DFT results

HSE run on (112̄0)-oriented CoNiCu₂ surface (No. 156), 3.7 Å slab (remark: doubtful) finished: work function Φ = 4.27 eV
r²SCAN run on Mg₃Cd₃Se₄Te₂ (No. 156), Bi incorporated on the Te sublattice (Bi_Te) (next to 4 Cd), 1 of 8 replaced (remark: doubtful: the moment doesn't fit the electron count, so bands are partly filled on this k-mesh) finished: total spin moment ms of the cell = 0.778 Bohr magnetons, maximum local spin moment = 0.240 Bohr magnetons
SOGGA run on PtTeCl₂, neutral Te antisite on the Pt site (Te_Pt) in a sheet, cell size N_atoms = 32 finished: E_vac − E_CBM = 5.09 eV
r²SCAN+D3(BJ) run on Ta₃WSe₈ (No. 8) finished: a-axis lattice constant = 13.02 Å, lattice parameter b = 3.410 Å, unit-cell parameter c = 11.83 Å
GGA-PBEsol run on (1 0 0)-oriented LaSc₂Ga₄ surface (No. 71), 4.1 Å slab finished: work function Φ = 3.64 eV
GGA-PBEsol run on Y₂CuSe (No. 11), neutral interstitial Y (Yᵢ), cell size N_atoms = 32 finished: DOS within ~0.4 eV of EF = 0.633 states/eV per atom
HSE run on (112̄0)-oriented NbRuCo surface (No. 194), 8.4 Å slab finished: calculated band-gap energy = 0.00 eV
GAM run on (112̄0)-oriented MgCd₂ZnS₄ surface (No. 160), 8.0 Å slab finished: calculated lowest direct bandgap = 2.420 eV
PET-MAD-S 1.6 (machine-learned potential) run on Nb₃W₄ (No. 166) (remark: without LO-TO splitting) finished: top zone-centre optical mode = 210 cm^-1
PET-OMAD-S (machine-learned potential) run on TiPtGe₂ (No. 26) (remark: doubtful: it relaxed to a cell whose proportions differ from the given one's by over 8%) finished: average volume per atom = 16.1 Å³/atom
r²SCAN+D3(BJ) run on InGa₅Te₄S₂ (No. 8) finished: average interlayer distance d = 7.570 Å
PET-OMAD-S (machine-learned potential) run on SrPt₂SnAs (No. 11) finished: average volume per atom = 21.0 Å³/atom
BEEF-vdW run on (1 0 0)-oriented Ni₄Au₃ surface (No. 139), 4.1 Å slab finished: DOS within ~0.2 eV of EF = 0.955 states/eV per atom, degree of spin polarisation around EF = -63.01 %, maximum local spin moment = 0.773 Bohr magnetons
PET-OMAD-S (machine-learned potential) run on Pd₂Au₇ (No. 162) finished: Voigt–Reuss–Hill shear modulus = 30.80 GPa, Hill-averaged Young's modulus = 87.19 GPa, elastic tensor component C11 = 217.7 GPa, elastic tensor component C12 = 150.1 GPa, elastic tensor component C13 = 144.3 GPa, elastic tensor component C33 = 230.6 GPa
HSE run on PtCu₆ (No. 166), neutral Pt vacancy (V_Pt), 28-atom supercell, Cu-rich conditions (remark: doubtful: it includes the strain energy of another functional's geometry) finished: defect formation energy = 0.72 eV
MACE-MPA-0 (machine-learned potential) run on Ta8CoNi3Al12 (R-3m) finished: bulk modulus B = 186 GPa